ωB97M-V/SMD//B3LYP-D4 predicts that the third intermediate in the aqueous cleavage of the Si-O bond of Si(CH(CH3)2)(OH)2-OSiH3 (a cluster model of a low-k film or a silane's monolayer) by HF with H3O⁺ (3 further explicit waters, etchant at 1 mol/L, its parts already together, associative path; at this point: adduct) has a Wiberg bond index (WBI) for the Si-O bond to the departing group of 0.28, a partial charge on the central Si from IAO population analysis of 1.82 e, an intrinsic atomic orbital (IAO) charge of the departing oxygen of -0.84 e and a Wiberg index of the Si–F bond just formed of 0.55.
ωB97M-V/SMD//B3LYP-D4 gives the second intermediate in the aqueous cleavage of the Si-O bond of SiF3-OSiF3 (a cluster model of SiO2) by F⁻ (3 further explicit waters, etchant at 1 mol/L, associative path; at this point: adduct) a Wiberg bond index (WBI) for the Si-O bond to the departing group of 0.52, a partial charge on the central Si from IAO population analysis of 1.99 e and an intrinsic atomic orbital (IAO) charge of the departing oxygen of -1.04 e.
ωB97M-V/SMD//B3LYP-D4 predicts that the second intermediate in the aqueous cleavage of the Si-O bond of Si(OSiH3)3-OH (a cluster model of SiO2) by two HF (3 further explicit waters, etchant at 1 mol/L, its parts already together, associative path; at this point: adduct) has a Wiberg bond index (WBI) for the Si-O bond to the departing group of 0.42, a partial charge on the central Si from IAO population analysis of 1.91 e, an intrinsic atomic orbital (IAO) charge of the departing oxygen of -0.70 e and a Wiberg index of the Si–F bond just formed of 0.48.
ωB97M-V/SMD//B3LYP-D4 gives the fourth transition state in the aqueous cleavage of the Si-O bond of Si(NHSiH3)2(OH)-OSiH3 (a cluster model of silicon oxynitride) by water (helped by H3PO4) (3 further explicit waters, etchant at 1 mol/L, associative path; at this point: Si-O breaks) a Wiberg bond index (WBI) for the Si-O bond to the departing group of 0.24, a partial charge on the central Si from IAO population analysis of 1.82 e and an intrinsic atomic orbital (IAO) charge of the departing oxygen of -0.87 e.